DFT results

monolayer CuYP2S6 with a CuInP2S6-type structure, P up, relaxed from a polar starting geometry
functional: PBEsol
remark: the same calculation in r2SCAN+rVV10 missed its lab check; another form is lower than the polar one
height of the mobile cation above the layer's middle: 1.240 Å